First-principles data

[transition-state theory on rev-vdW-DF2//r2SCAN+rVV10] α-quartz SiO2(0001) with 9.7 geminal silanols per nm², etch step (*O)SiF3 + HF(g) + MeOH(g) → *OH + CH3OH(g) + SiF4(g) (HF breaking the last Si-O back bond, with MeOH as the proton's relay; once the site has reacted with 1 HF), 1.44 nm² cell (remark: r2SCAN+rVV10 missed its lab check on barriers): log10(k/s⁻¹) for barrier crossing from the adsorbed state at 25 °C = -9.9, log10(k/s⁻¹) for barrier crossing from the adsorbed state at 250 °C = -1.5, log10(k/s⁻¹) for barrier crossing from the adsorbed state at 600 °C = 3.0
[transition-state theory on rev-vdW-DF2//r2SCAN+rVV10] (2×1) phase of H-covered Ge(001), reaction H* + H* → H2(g) (recombinative desorption) at facing atoms of two dimer rows (Ge-H and Ge-H), surface cell area 2.56 nm² (remark: r2SCAN+rVV10 missed its lab check on barriers): log10 of the rate coefficient for crossing the barrier, in s⁻¹, at 300 °C = -0.5, log10 of the rate coefficient for crossing the barrier, in s⁻¹, at 400 °C = 1.6, log10 of the rate coefficient for crossing the barrier, in s⁻¹, at 500 °C = 3.2